Computed values

Ba3Al2Sn2 (Immm) / r2SCAN meta-GGA / unscreened Drude ħω_p: 1.93 eV / minimum unscreened ħω_p over polarizations: 0.63 eV / first (lowest) plasmon energy: 10.20 eV / threshold photon energy ħω_ib for interband absorption: 0.31 eV / solar absorptivity of the opaque material: 59 % / light transmittance τ_v of a 10 nm layer: 30 %
Mg5PtAg4 (P4/mmm) / r2SCAN meta-GGA / unscreened Drude ħω_p: 7.72 eV / minimum unscreened ħω_p over polarizations: 7.30 eV / first (lowest) plasmon energy: 7.84 eV / localised surface plasmon Q factor (−ε_1/ε_2) for 633 nm light: 1.2 / solar absorptivity of the opaque material: 18 % / light transmittance τ_v of a 10 nm layer: 28 %